When tetragonal MnFePt₂ (space group I-4m2, No. 119) is calculated with WC, the net spin moment is 0.12 μ_B/atom.

When Au (space group Fm-3m) (-1.6% uniaxial strain along [001]) is calculated with r²SCAN+D3(BJ), the mean density of states in a window of roughly ±0.2 eV centred on E_F is 0.267 states/eV per atom, the average v_F is 14.35 10⁵ m/s, the strain energy per atom is 0.654 meV atom⁻¹ and the uniaxial stress (tension positive) is -0.670 GPa.

When Cd5Al3 (space group Amm2) (-0.5% biaxial strain in the (001) plane) is calculated with PET-OMat-S (machine-learned potential) (remark: doubtful), the cell volume per atom is 21.2 Å³/atom.

We ran DFT-LDA on trigonal GaB₂N₂P (space group P3m1, No. 156) (at a pressure of 5 GPa) and found that its electron effective mass is 0.40 m₀.